a-HfO₂ with a surface OH coverage of 6.7 per nm², reaction MoO2Cl2 → MoO2Cl* + Cl* at a full inhibitor layer of aniline (bound by aniline + OH* → C6H6N* + H2O; 4.2 per nm²), 1.19 nm² cell by r2SCAN+rVV10 (remark: an unconfirmed saddle; one patch of a glass that a learned potential made) -> QTAIM charge of the reacting Hf atom at the transition state 2.62 e, QTAIM charge of the reacting O atom at the transition state -1.30 e, QTAIM charge of the reacting Mo atom at the transition state 2.48 e, QTAIM charge of the reacting Cl atom at the transition state -0.60 e